Task: estimate the SG4 result for ordered Zr0.25Ti0.75Si in Cm (uniaxial strain ε = -1% along [100]).
Answer: density of states within about 0.2 eV of the Fermi level 0.391 states/eV per atom, energy relative to the unstrained cell 0.885 meV/atom and uniaxial stress, positive in tension -1.650 GPa

Task: estimate the DFT (LDA) result for CoLaGe3 in I4mm.
Answer: density of states within about 0.2 eV of the Fermi level 0.357 states/eV per atom

Task: estimate the DFT-r2SCAN result for Hf2Ti2CN3 in Cmmm.
Answer: density of states within about 0.2 eV of the Fermi level 0.337 states/eV per atom

Task: estimate the HSE12s result for Ga5PBi3Sb in R3m.
Answer: density of states within about 0.2 eV of the Fermi level 0.042 states/eV per atom

Task: estimate the DFT-HSE06 result for Ga2MnCr3 in P4mm.
Answer: density of states within about 0.2 eV of the Fermi level 0.478 states/eV per atom, shear modulus (Hill average) 129.1 GPa, Young's modulus (Hill average) 323.1 GPa, elastic constant C11 399.1 GPa, elastic constant C12 127.9 GPa and elastic constant C13 150.6 GPa

Q: What does DFT-HSE06 give for BeZnGe2Bi4 in I-4?
A: The density of states within about 0.2 eV of the Fermi level is 0.028 states/eV per atom.

Task: estimate the r2SCAN+SOC result for Ti2S in P63/mmc.
Answer: density of states within about 0.2 eV of the Fermi level 0.691 states/eV per atom

Q: What does PBEsol+SOC give for Pt5SiAs in P4/mmm?
A: The density of states within about 0.2 eV of the Fermi level is 0.559 states/eV per atom.